DFT results

A dilute Mg solute in theta-TaN [P-6m2] was studied in r2SCAN, where its E_sol(Mg_Ta) equals 0.93 eV, its ΔH_sol(Mg on Ta site) at saturation equals 2.93 eV and its misfit volume of substitutional magnesium on the tantalum sublattice equals -0.6 Å^3.